{"compound": "Zr2CoNiSb2", "space_group": "P-4m2", "method": "r²SCAN+rVV10", "formation energy from the elements [eV/atom]": -0.74}
{"compound": "C6H14N2Te10", "space_group": "P-1", "method": "r²SCAN+D4", "formation energy from the elements [eV/atom]": 0.25}
{"compound": "SrRh2O6", "space_group": "P-31m", "method": "SevenNet-0 (machine-learned potential)", "formation energy from the elements [eV/atom]": -1.19}
{"compound": "MgCd4Se2Te3", "space_group": "R3m", "method": "PBEsol", "formation energy from the elements [eV/atom]": -0.52}